Computed values

Calculations on perovskite KMgF3 (space group Pm-3m) with r²SCAN, quasi-harmonic to first order yield a mean linear thermal expansion coefficient at room temperature from r2SCAN of 18.2 ×10⁻⁶ K⁻¹, an average Grüneisen parameter at room temperature (r2SCAN) of 1.45 and a thermal pressure coefficient αK_T at room temperature calculated with r²SCAN of 4.06 MPa/K. As measured, it has a Grüneisen parameter of 1.83 (thermodynamic, from αK_T/ρC_V).